Computed values

TiPdPb (space group I-4c2) by r²SCAN => shear modulus μ 24 GPa, modulus of elasticity 66 GPa
AgScP2Se6 (space group P-31c) by r2SCAN+rVV10 => formation energy from the elements -0.6 eV/atom
V2BeB5 (space group Cm) by r²SCAN => atomic volume 8 Å³/atom
TmCr6GaGe5 (space group Pm), double counting: fixed, bands: r2scan, kelvin: 600 by r2SCAN+DMFT at 600 K with a fixed double counting, paramagnetic, with an assumed rate for phonons (remark: with mostly assumed scattering) => DMFT resistivity at 600 K 92 μΩ·cm
KCu4Te2S (space group P4/mmm), (102) surface by PBEsol => γ_surf 0.2 J/m^2
TlIn2I3 (space group P-3m1) by DD-r2SCANH with spin-orbit coupling => computed bandgap energy 1.3 eV
GaGeNbO6 (space group P-421m) by HSE06 => computed minimum direct band gap 3.39 eV, mass per unit volume 5.94 g/cc, energy relative to the most stable decomposition products 87 meV per atom
ZnAl3SiN5 (space group P1), temperature: 300, grain: 20 by r²SCAN => r2SCAN Boltzmann-transport lattice thermal conductivity κl along the best-conducting direction at room temperature 67.11 W/m·K, directionally averaged lattice thermal conductivity κl at room temperature for a monoisotopic composition (Peierls–Boltzmann equation, r2SCAN) 66.45 W/m·K, four-phonon (4ph) share of scattering among the phonons responsible for heat transport at room temperature from the Peierls–Boltzmann equation in r2SCAN 1.9 %, phonon MFP at 50% of cumulative κL at room temperature from the Boltzmann transport equation with r2SCAN 419.3 nm, BTE-calculated LTC along the a axis at room temperature using r2SCAN 61.29 W/m·K, lattice thermal cond. κ_latt ∥ b (T = 300 K, r2SCAN, Boltzmann eq.) 66.21 W/m·K
ThHf8Se18 (space group R-3m), (0001) slab by r2SCAN+rVV10 => γ_surf 0.1 J/m^2
TaTe (space group P4/nmm) by r2SCAN+D4 => formation energy from the elements -0.1 eV/atom
Ag2Ti4O9 (space group P-3c1) by HSE06 => formation energy from the elements -2.5 eV/atom
CrF2 (space group P21/c), temperature: 300 by HSE06 (remark: without scattering by spins) => highest principal lattice thermal conductivity at room temperature from the Peierls–Boltzmann equation with the HSE06 hybrid functional 9.75 W/m·K, average isotopically pure lattice thermal conductivity at room temperature (BTE, HSE06) 5.53 W/m·K, κph(300 K) along a from HSE06 Boltzmann transport calculations 4.28 W/m·K, HSE06-BTE κl ∥ b at room temperature 4.83 W/m·K, lattice thermal conductivity along the c axis at room temperature (BTE, HSE06) 9.74 W/m·K